Simulation summary

We ran PBEsol+SOC on ScRhIr2 (P4/mmm) and found that its DOS within ~0.2 eV of E$_{F}$ is 1.008 states/eV per atom.
We ran PBEsol on BaKP (#216) and found that its theoretical lowest direct bandgap is 1.285 eV.
We ran r²SCAN on Ni4InGe3 (Im-3m) and found that its mass per unit volume is 8.868 g/cm3, its nearest-neighbor distance averaged over all atoms is 2.584 Å, its unit-cell parameter a is 5.968 Å and its ⟨d$_{NN}$⟩ (In site, 8-fold coordination) is 2.584 Å.
We ran PBEsol on V8Pd (I4/mmm) (at 3 GPa) and found that its volume per atom is 13 Å3/atom.
When Sr$_{2}$Ge (distrontium germanide) (#225) is calculated with PBEsol, the isotropic shear modulus μ (Hill approximation) is 17.67 GPa, the E$_{VRH}$ is 44.21 GPa, the elastic stiffness constant C$_{11}$ is 65.25 GPa, the elastic stiffness constant C$_{12}$ is 11.77 GPa and the elastic stiffness constant C$_{44}$ is 13.31 GPa.
We ran SevenNet-l3i5 (machine-learned potential) on Al$_{3}$NiPt$_{2}$ (#160) (+1% biaxial strain in the (11-20) plane) and found that its volume per atom is 17 Å3/atom.
We ran PBEsol on MgAs$_{2}$O$_{6}$ (#162) (remark: without LO-TO splitting) and found that its top zone-centre optical mode is 725 cm^-1.
We ran r2SCAN+D3(BJ) on InGa5Se5S (Cm) (at 2 GPa) (remark: without LO-TO splitting) and found that its top zone-centre optical mode is 341 cm^-1.
When TiKF$_{5}$ (#71) is calculated with PBEsol, the bulk modulus B is 33 GPa.
When Mo$_{3}$TaC$_{2}$N$_{2}$ (#156) is calculated with PBEsol (remark: without LO-TO splitting), the top zone-centre optical mode is 694 cm^-1.
We ran PBEsol on Pt$_{3}$PdHf$_{2}$ (#99) and found that its DOS within ~0.2 eV of E$_{F}$ is 0.578 states/eV per atom, its isotropic shear modulus μ (Hill approximation) is 45.89 GPa, its E$_{VRH}$ is 128.1 GPa, its elastic stiffness constant C$_{11}$ is 230.7 GPa, its elastic stiffness constant C$_{12}$ is 219.6 GPa and its elastic stiffness constant C$_{13}$ is 157.1 GPa.
We ran WC on TaVP$_{2}$ (#164) (on the lattice of VWP2) and found that its DOS within ~0.2 eV of E$_{F}$ is 0.496 states/eV per atom.
When ordered InAs$_{0.8}$Sb$_{0.2}$ (#82) is calculated with HSE06, the volume per atom is 30 Å3/atom.
We ran r²SCAN on RbKZnSn (P21/m) (+3.6% biaxial strain in the (001) plane) (remark: without LO-TO splitting) and found that its top zone-centre optical mode is 235 cm^-1.
When Ti$_{2}$WV$_{2}$ (#166) is calculated with SevenNet-l3i5 (machine-learned potential), the lowest optical phonon frequency at Γ (imaginary shown as negative) is 101.0 cm^-1.
We ran PET-OMat-S (machine-learned potential) on PtPdZr$_{4}$ (#123) and found that its bulk modulus B is 126 GPa.
We ran SevenNet-0 (machine-learned potential) on chalcopyrite ZnGeP2 (I-42d) (-1% biaxial strain in the (110) plane) and found that its lowest optical phonon frequency at Γ (imaginary shown as negative) is 87.52 cm^-1.
When GeSSe (#156) is calculated with r2SCAN+D3(BJ), the DOS within ~0.2 eV of E$_{F}$ is 0.089 states/eV per atom.
We ran HSE06 on Pt$_{2}$TaS$_{2}$Se$_{4}$ (#156) (remark: doubtful: it includes the strain energy of another functional's geometry) and found that its enthalpy of formation is -0.6 eV/atom.
Experimentally, unstrained HgTe (phase not stated) has a band gap of 0.0 eV (zero-gap material). We ran HSE06 on HgTe (P42/mnm) (+0.5% biaxial strain in the (001) plane) and found that its theoretical band gap is 0.0 eV.
We ran r²SCAN on ordered BaS$_{0.25}$Se$_{0.75}$ (#65) (remark: without LO-TO splitting) and found that its top zone-centre optical mode is 176 cm^-1.
We ran HSE12 on Pd3Zn (Pm-3m) and found that its volume per atom is 15 Å3/atom.
We ran PBEsol on Ni$_{4}$Ti (#87) and found that its lowest optical phonon frequency at Γ (imaginary shown as negative) is 170.0 cm^-1.
Experiment gives BaO (cubic, Fm-3m) a shear modulus of 36 GPa (single crystal, 298 K, Hill average from single-crystal moduli). We ran r²SCAN on BaO (barium monoxide) (#194) and found that its isotropic shear modulus μ (Hill approximation) is 14.41 GPa, its E$_{VRH}$ is 40.09 GPa, its elastic stiffness constant C$_{11}$ is 74.82 GPa, its elastic stiffness constant C$_{12}$ is 65.66 GPa and its elastic stiffness constant C$_{13}$ is 39.43 GPa.
We ran PBEsol on ordered Sc$_{0.5}$Ga$_{0.5}$N (#10) and found that its enthalpy of formation is -1.1 eV/atom.
When ordered In$_{0.75}$Ga$_{0.25}$P (#38) is calculated with r²SCAN, the volume per atom is 24 Å3/atom.
Experiment gives Cu2ZnSnSe4 (I-4) at ambient pressure a band gap of 1.0 eV (direct). When kesterite copper zinc tin selenide (#82) (at 4.5 GPa) is calculated with HSE06, the theoretical band gap is 0.9 eV.
When LiRh$_{2}$Zr (#123) (+2.4% shear strain between [110] and [001]) is calculated with HSE06, the lowest optical phonon frequency at Γ (imaginary shown as negative) is 129.1 cm^-1.
We ran PBEsol on Sn$_{2}$Cu$_{5}$In (#38) and found that its enthalpy of formation is 0.1 eV/atom.
We ran PET-OMat-S (machine-learned potential) on Ga$_{3}$Ru$_{4}$Mn (#166) (remark: not the ground state) and found that its isotropic shear modulus μ (Hill approximation) is 96.08 GPa, its E$_{VRH}$ is 247.8 GPa, its elastic stiffness constant C$_{11}$ is 336.4 GPa, its elastic stiffness constant C$_{12}$ is 127.6 GPa, its elastic stiffness constant C$_{13}$ is 122.9 GPa and its elastic stiffness constant C$_{33}$ is 344.2 GPa.
We ran LDA on OsThH$_{6}$ (#166) and found that its enthalpy of formation is -0.6 eV/atom.
We ran PET-MAD-S 1.6 (machine-learned potential) on ZrLaBa$_{2}$O$_{6}$ (#12) (at 8 GPa) and found that its volume per atom is 16 Å3/atom.